First-principles data

Crystal; Space group; Theory; r2SCAN electronic dielectric constant; measured
rock-salt PbTe; Fm-3m; DFT-r2SCAN; 23.45; electronic permittivity = 32.8 (NaCl type, 300 K)
LaYO2I2; Pmma; DFT-r2SCAN; 4.72; -
LiBeBO3; Cc, No. 9; DFT-r2SCAN; 2.84; -
MgAl2TiO6; R3, No. 146; DFT-r2SCAN; 3.90; -
LiB3O5 (lithium triborate); C2, No. 5; DFT-r2SCAN; 2.87; -
Cs2PbO3; Cmcm, No. 63; DFT-r2SCAN; 3.73; -
RbSbF6; Fm-3m; DFT-r2SCAN; 1.60; -
CaGe(PO4)2; C2/c, No. 15; DFT-r2SCAN; 2.86; -
BeCO3 (beryllium carbonate); P213, No. 198; DFT-r2SCAN; 1.86; -
NaInS2; R-3m, No. 166; DFT-r2SCAN; 5.35; -
La2MnH7; R-3m; DFT-r2SCAN; 5.39; -
K2NaP; P63/mmc, No. 194; DFT-r2SCAN; 5.62; -
HfSeBr2; C2/m, No. 12; DFT-r2SCAN; 5.06; -
PbAl2Te4; I422, No. 97; DFT-r2SCAN; 10.90; -
perovskite LuGaO3; Pnma; DFT-r2SCAN; 4.21; -
InI (indium(I) iodide); Cmcm, No. 63; DFT-r2SCAN; 9.10; electronic permittivity = 7.7
TlCl (thallium(I) chloride); Pm-3m, No. 221; DFT-r2SCAN; 5.15; electronic permittivity = 5.1 (table mostly at 300 K)
Zn2SiO4 (zinc silicate); I-42d, No. 122; DFT-r2SCAN; 3.22; -
K2PtAs2Se6; P-3, No. 147; DFT-r2SCAN; 8.26; -
Sc2S3 (scandium(III) sulfide); Fddd, No. 70; DFT-r2SCAN; 7.12; -
cubic potassium fluorosilicate; Fm-3m, No. 225; DFT-r2SCAN; 1.86; -
SrTiN2; P4/nmm; DFT-r2SCAN; 7.22; -
HfTiN2Cl2; P21/m, No. 11; DFT-r2SCAN; 5.81; -
Mg16Ti3Si5O32; Pm; DFT-r2SCAN; 2.96; -